{"formula": "CeNi2Si2", "sg": "I4/mmm", "case": "(100)-oriented surface, film 8.0 angstroms in thickness", "xc": "PET-OMat-S (machine-learned potential)", "γ_surf [J/m^2]": 1.5}
{"formula": "Mg3Hf2", "sg": "R-3m", "case": "(11-20)-oriented surface, film 7.9 angstroms in thickness", "xc": "r2SCAN meta-GGA", "γ_surf [J/m^2]": 1.4}